DFT results

Task: estimate the r2SCAN meta-GGA result for near-interface H interstitial in Si₂N₂O/Si(001) (0.1 Å into amorphous Si₂N₂O from interface 2, bonded to 1 N at charge +1 and to 1 Si at charge -1, EF at the Si VBM, H₂ molecule reference) (remark: one site in one model; its depth differs with its charge; not checked against measurements).
Answer: defect formation energy E_f for q = +1 -0.02 eV and defect formation energy E_f for q = -1 1.30 eV

Q: What does r2SCAN+rVV10//rev-vdW-DF2 give for CH2CH2OH adsorbed on Mo(110) precovered with 1.7 C6H6 per nm² (1.75 nm² cell) (remark: the same calculation in rev-vdW-DF2 missed its lab check on clean surfaces)?
A: The formation energy (gas-phase references: CH₄, H₂O, H₂) is 1.20 eV.

Q: What does r2SCAN-D4//ωB97X-D3(BJ) give for the gas-phase ion-pair formation e⁻ + InH2(NMe2) → InH2⁻ + NMe2⁺ (rearranged) + e⁻ (remark: not checked against measurements)?
A: The thermochemical onset at 0 K is 7.15 eV.

Task: estimate the LAK on r2SCAN geometries result for AlN (P63mc) with Si on 1.39% of the Al sites (6.7×10²⁰ cm⁻³) (periodic array of neutral dopants, at the undoped r2SCAN lattice, site symmetry m, no spin-orbit coupling) (remark: not checked against measurements; another form is close in energy, and other methods may prefer it).
Answer: VBM shift upon doping, with host-core alignment -0.010 eV, band-unfolding weight of the VBM state 98 %, fraction of the valence band edge state on silicon 0.1 %, minority-minus-majority spin splitting of the valence band maximum (VBM) 0.004 eV, dopant-induced CB edge shift (host-core reference) -0.003 eV and unfolded spectral weight of the conduction band minimum 89 %

Q: What does r2SCAN+rVV10 give for a single Mo adatom on two layers of pseudomorphic Ti on Ta(110) (remark: not checked against measurements; the added element's arrangement is assumed)?
A: The adatom migration barrier for hopping in the most favourable direction is 0.149 eV.

Task: estimate the HSE06 on r2SCAN geometries result for an O atom (bonded to 2 In and 2 Zn at 2.05 to 2.20 Å) in indium zinc oxide (amorphous, 1 In per 2 Zn) (quenched sample no. 3, free of defects) (remark: such values missed their lab check; a learned potential made the glass).
Answer: ¹⁷O C_Q 2.56 MHz

Q: What does DD-PBE0 on HSE06 geometries give for Ru on Al's site in wurtzite AlN (space group P63mc) (charge -1, spin 1, about C3v symmetry, nucleus: Al with 4 N at 1.86 to 1.93 Å, 3.21 Å from the atom with the most spin, mean of 3 alike) (remark: the ground state is unsure; the isotropic part lacks core polarization)?
A: The ²⁷Al Fermi contact coupling A_iso is 4.87 MHz and the ²⁷Al anisotropic hyperfine constant b (A∥ = a + 2b) is 0.53 MHz.

Task: estimate the r2SCAN on HSE06 geometries result for a Rh-on-Ga substitution in IGZO (space group P2/m, #10) (Ga and Zn ordered in rows, charge 0, spin 1, about Cs symmetry, nucleus: Zn with 4 O at 1.97 to 1.99 Å, 3.36 Å from the atom with the most spin, mean of 2 alike).
Answer: quadrupole coupling constant of ⁶⁷Zn 5.43 MHz and spin density integrated over the atom's Voronoi cell 0.011 electrons

Task: estimate the LAK with a full core hole on r2SCAN geometries result for an O atom (neighbours Ga at 1.83 Å (which has 4 O), Zn at 1.86 Å (4 O), Zn at 1.95 Å (4 O)) in amorphous Ga-Zn oxide (Ga:Zn = 2:1) (defect-free, quenched sample 6, 1 eV broadening, energy scale calibrated to ZnO's measured peak) (remark: such values missed their lab check; a learned potential made the glass).
Answer: X-ray absorption onset E_onset at the O K edge (0.25 Mb criterion) 532.13 eV, O K-edge XAS centroid (528–548 eV) 538.78 eV, O K-edge NEXAFS peak position (1st of 3) 533.6 eV, O K-edge absorption peak energy (2nd of 3 peaks) 536.1 eV and hν at O K-edge XAS peak 3 of 3 538.4 eV

Task: estimate the r2SCAN meta-GGA result for a defect pair of a H interstitial and a Hf-on-La substitution in hexagonal lanthanum oxide (charge +2, C1 symmetry, further mode above the host's phonon bands: the highest of 2, largest on an O with 1 Hf, 3 La and 4 O as neighbours).
Answer: harmonic frequency ω 666 cm^-1

Q: What does DFT (PBEsol) give for In on Pt's site at the 1/2⟨110⟩ edge dislocation in Pt (space group Fm-3m) (Burgers vector 1/2⟨110⟩, line along ⟨112⟩, glide plane (111), one defect per 9.6 Å of line)?
A: The In nearest-neighbour distance at the dislocation core is 2.66 angstrom, the net charge of In at the dislocation core from Löwdin population analysis is -0.63 e, the distance r from the core center, most stable site is 1.4 angstrom and the percentage excess in Voronoi volume at its preferred site in the pristine core is 8.3 %.

Q: What does r2SCAN on HSE06 geometries give for a defect pair of an Y-on-Al substitution and a C-on-O substitution in alpha-alumina (space group R3̄c, #167) (charge +3, spin 1/2, about C1 symmetry, nucleus: C with 2 O at 1.40 to 1.41 Å, 2 Al at 2.19 to 2.27 Å and 1 Y at 2.31 Å, part of the defect and with the most spin)?
A: The spin density integrated over the atom's Voronoi cell is 0.617 electrons.

Q: What does r2SCAN on HSE06 geometries give for a defect pair of a H interstitial and a C antisite on the Si site in 3C-silicon carbide (space group F4̄3m, #216) (3C polytype, charge 0, spin 1/2, about C3v symmetry, nucleus: C with 1 H at 1.09 Å and 3 Si at 1.85 Å, 2.74 Å from the atom with the most spin) (remark: in a test radical the isotropic part was over 25% off the all-electron value)?
A: The isotropic HFCC for ¹³C is 45.2 MHz and the b(¹³C) (where A∥ = a + 2b) is 4.75 MHz.

Task: estimate the DD-r2SCAN result for C on O's site in monoclinic ZrO2 (space group P21/c) (on the O site with 3 Zr neighbours at a mean 2.09 Å, net spin 2 μB at charge +2 and 1 μB at charge +1, in a metastable form at charge +2) (remark: one charge is never the lowest (negative U); such values missed their lab check).
Answer: emission FWHM at 0 K for electron capture in charge state +2 0.52 eV

Task: estimate the r2SCAN ΔSCF on r2SCAN+rVV10 geometries result for an O atom (in C7H17HfN2O2; bonded to C and Hf; one of 2 alike) of the adsorbed product of the step O-Hf(NEtMe)3* + HCOOH → O-Hf(NEtMe)2(O2CH)* + HNEtMe (earlier: Hf(NEtMe)4 binds at O-H and loses NEtMe as HNEtMe) on α-cristobalite SiO₂(101) slab with single (Q3) silanols at a coverage of 4.9 nm⁻² (at a coverage of 0.61/nm²) (remark: its lab check passed, but had no case like this; the product may have lower forms; less sure, as electrons probably drifted into a level that the hole pulls down).
Answer: binding energy Eb of the oxygen 1s level with respect to the vacuum level of the surface without adsorbates (calibrated to one measured line) 538.47 eV, EB(O 1s) − EB(substrate O 1s) 0.50 eV and final-state (screening) contribution to the O 1s binding energy shift from the substrate line -0.18 eV

Task: estimate the LDA on r2SCAN+rVV10 geometries result for an antipolar Pbca Hf₀.₅Zr₀.₅O₂ (211) slab in vacuum (5 cation layers) (+1.5% equibiaxial strain, adsorbate-free, plane-by-plane Hf/Zr alternation, hkl relative to a 10.0 × 5.2 × 5.1 Å cell) (remark: not checked against measurements).
Answer: energy of the corresponding bulk at the same strain with respect to unstrained monoclinic (P21/c) bulk 65.3 meV per cation

Q: What does ωB97M-V/SMD//B3LYP-D4 give for HF attack with H₃O⁺ on the Ge-Ge bond of GeH(GeH₃)(OH)-GeH₃ in aqueous solution (germanium cluster model) (associative reaction path, 1 M etchant as a preformed complex, 3 added explicit waters) (remark: this method missed its lab check; ωB97M-V's barriers for Ge and SiGe are far above those from measured etch rates)?
A: The ΔE‡_elec(gas) contribution to ΔG‡ (25 °C) is 105.9 kJ mol⁻¹, the solvation contribution to the Gibbs free energy of activation (implicit solvent, 25 °C) is -27.7 kJ mol⁻¹, the zero-point correction to the Gibbs free energy barrier at 25 °C is 7.3 kJ mol⁻¹, the finite-temperature enthalpy correction to the Gibbs free energy barrier (without ZPVE) at 25 °C is 2.1 kJ mol⁻¹ and the contribution of the entropy of activation to ΔG‡ at 25 °C (−TΔS‡) is 51.8 kJ mol⁻¹.

Task: estimate the r2SCAN-D4/SMD//B3LYP-D4 result for the aqueous cleavage of the Si-Si bond of Si(OH)3-Si(SiH3)2GeH3 (a cluster model of SiGe) by HF2⁻ (3 further explicit waters, etchant at 1 mol/L, associative path) (remark: this method missed its lab check).
Answer: Gibbs free energy of association of the separated reactants into the reactant complex at 25 °C -3.0 kJ mol⁻¹, ΔG_TS1 referenced to the separate reactants (Si–F bond making and H transfer, T = 25 °C) 33.3 kJ mol⁻¹, Gibbs free energy at 25 °C of adduct intermediate Int1 referenced to the infinitely separated reactants 19.3 kJ mol⁻¹, Gibbs free energy of TS2 (Si–Si bond cleavage) relative to the separated reactants at 25 °C 22.9 kJ mol⁻¹, relative Gibbs energy ΔG of INT2 (bond cleaved, incoming group bound to the central atom, 25 °C, separated reactants as zero) -7.6 kJ mol⁻¹ and ΔG(separated reactants → H-transfer TS3) at 25 °C -4.7 kJ mol⁻¹

Q: What does harmonic transition-state theory on rev-vdW-DF2 give for TaCl₅* → TaCl₄* + Cl* on I-precovered, Al-terminated Al₃Ta(110) (4.3 I/nm²) (1.4 nm² surface supercell) (remark: this method missed its lab check on clean surfaces' barriers; the layer rearranges into a higher form than its reference, and a lower one may exist; an adsorbed state may be short-lived)?
A: The log₁₀(k_−1/s⁻¹), reverse step, per site with θ = 1 for each reacting adsorbate, T = 300 °C is 7.4.

Task: estimate the PBEsol on r2SCAN geometries result for Sn diffusion by exchange with a vacancy in Ni₂Al₃ (space group P3̄m1, #164) (starting from Sn_Ni + V_Ni, lowest-energy pair with Sn moved to the Al site) (remark: not checked against measurements; the host rearranges differently round the pair and the lone vacancy).
Answer: binding energy of the solute–vacancy pair (positive values mean binding) 1.18 eV

Task: estimate the RPBE//rev-vdW-DF2 result for CH₃(ads) → CH₂(ads) + H(ads) on Si-terminated PtSi(011), axes b < a < c, at an Si precoverage of 15.8 nm⁻² (1.58 nm² surface supercell) (remark: the surface itself rearranges; the layer rearranges into a lower form than its reference; an adsorbed state may be short-lived; the barrier may be too high, as the path starts above the reactants' lowest state; the search may have missed a lower arrangement of the layer).
Answer: reverse barrier height, Eb,rev, from products at infinite separation on the surface 1.93 eV

Q: What does r2SCAN+rVV10//rev-vdW-DF2 give for the reaction Zn(C2H5)2* → Zn(C2H5)* + C2H5* on Ir(111) precovered with 2.5 Me-amd per nm² (1.61 nm² cell, Me-amd: N,N'-dimethylacetamidinate) (remark: the same calculation in rev-vdW-DF2 missed its lab check on clean surfaces' barriers; the saddle is mainly another motion than the bond's breaking; the clean surface's cell may differ in width)?
A: The coverage-induced shift of the transition-state energy from its clean-surface value, both relative to the gas phase is 0.91 eV.

Q: What does HSE06 hybrid DFT give for a defect pair of a H interstitial and a F-on-O substitution in α-quartz germanium dioxide (charge +1, spin 1/2, about C1 symmetry, nucleus: O with 2 Ge at 1.75 to 1.76 Å, 1.76 Å from the atom with the most spin) (remark: this charge is never the stable one)?
A: The oxygen-17 hyperfine interaction tensor eigenvalue closest to zero is -20.9 MHz, the intermediate-magnitude principal value of the ¹⁷O hyperfine tensor is -22.6 MHz, the ¹⁷O A-tensor eigenvalue of largest magnitude is -81.7 MHz and the core-polarization contribution to the ¹⁷O isotropic hyperfine coupling constant is 15.8 MHz.

Q: What does r2SCAN+rVV10 give for a polar Pca2_1 Hf₀.₅Zr₀.₅O₂(001) slab between two RuAl(110) electrodes held at the same potential (8 cation planes thick, ordered alloy, CsCl-type RuAl strained to fit the film, abrupt single-domain model, polarization counted from cubic fluorite, with 1/2 H added for each outermost cation at its top interface, polarized away from the top interface, planes counted from the interface that the polarization points away from) (remark: not checked against measurements)?
A: The average cation Bader charge in cation layer 1 is 2.52 e, the average cation Bader charge in cation layer 2 is 2.67 e, the average cation Bader charge in cation layer 3 is 2.67 e, the average cation Bader charge in cation layer 4 is 2.67 e, the average cation Bader charge in cation layer 5 is 2.67 e and the average cation Bader charge in cation layer 6 is 2.67 e.